First-principles data

the reaction WO3* → WO2* + O* on W(110) was studied in r²SCAN+rVV10//rev-vdW-DF2 (remark: this method puts whole depositions too far uphill), where its reaction energy (each species adsorbed separately) equals -1.15 eV.
Within r²SCAN+rVV10//rev-vdW-DF2, MoBr2* dissociation to MoBr* + Br* on B/Mo(110) with 23.2 B atoms/nm² (1.12 nm² surface supercell) (remark: this method puts whole depositions too far uphill) is found to have a reaction energy (each species adsorbed separately) of -0.44 eV.